First-principles data

BeP$_2$ [No. 14], Be$_{P}^{×}$ (site 2 of 4), 24-atom supercell
functional: DFT-HSE06
remark: doubtful: a hybrid seldom loses a moment, so this one has probably kept a false state from its start
calculated largest energy gap near the Fermi level: 0.280 eV
calculated HOMO-LUMO gap: 0.000 eV
total spin moment m$_s$ of the cell: 0.000 Bohr magnetons
maximum local spin moment: 0.000 Bohr magnetons

Zr$_3$Pd$_2$Al [No. 123], Y$_{Zr}$ (next to 4 Al, 4 Pd and 4 Zr), 1/12 substitution
functional: vdW-DF3-opt2
density of states N(E) averaged over approximately E$_F$ ± 0.4 eV: 0.921 states/eV per atom

CaCuAsF [No. 129]
functional: DFT (LDA)
density of states N(E) averaged over approximately E$_F$ ± 0.4 eV: 0.397 states/eV per atom

AgGaP$_2$S$_6$ [No. 5], 2D sheet, 2L
functional: HSE06+D3
IP: 6.52 eV